Calculated properties

Within DFT (PBEsol), the band of the rock of CH3 bonded to Si (mixed with the antisymmetric Si-C stretch of CH3 bonded to Si; the 2nd highest in wavenumber of 3 such; 2 modes per cell) at the reacting site after the step SiMe3(NMe2) → SiMe3* + NMe2* on bare monoclinic HfO2(-111) (1.3 nm² cell) (remark: not checked against measurements; the product may have lower forms) is found to have an infrared intensity (per cell, field normal to the surface) of 0.5 km/mol.

Within DFT (PBEsol), the band of the antisymmetric deformation of GeH3 bonded to Ge (mixed with the antisymmetric deformation of GeH3 bonded to Si; 3 modes per cell) at the reacting site after the step Ge2H6(g) → GeH3* + GeH3* (at neighbouring atoms of two dimers in one row (bare Si and bare Ge)) on Si(001)-2×1 with all other surface sites capped by H (computational cell 2.4 nm² in area) (remark: not checked against measurements; the product may have lower forms) is found to have an infrared intensity (per cell, field normal to the surface) of 1.2 km/mol.

Within r²SCAN+rVV10, the band of the bend of OH bonded to two Al (the higher in wavenumber of 2 such; 21 modes per cell) on hydroxylated α-Al2O3(0001), with 15.3 bridging OH per nm² (1.4 nm² cell) (remark: not checked against measurements) is found to have an infrared intensity (per cell, field normal to the surface) of 240 km/mol.

Within DFT (PBEsol), the band of the bend of NH bonded to two Si (2 modes per cell) at the reacting site before the step Mo(CO)6 → Mo(CO)5* + CO on β-Si₃N₄(0001) surface terminated with 6.0 NH₂ and 6.0 NH per nm² (computational cell 1.5 nm² in area) (remark: not checked against measurements; rough, from few k-points) is found to have an infrared intensity (per cell, summed over both in-plane directions) of 400 km/mol.